{"formula": "W(CH₃)₆ + HCOOH → W(HCOO)(CH₃)₅ + CH₄ protolysis transition state in the gas phase", "case": "via the spin-singlet route", "xc": "ωB97X-D3(BJ)", "breaking W–C bond length [Å]": 2.44, "MBO(W–C) for the breaking bond": 0.67, "breaking H–O bond length [Å]": 1.20, "MBO(H–O) for the breaking bond": 0.50, "forming W–O bond length [Å]": 2.24, "Mayer bond order between the bond-forming W and O atoms": 0.47}